- CuBS₂ (space group P2₁): PET-OMAD-S (machine-learned potential) volume 15.1 Å³ per atom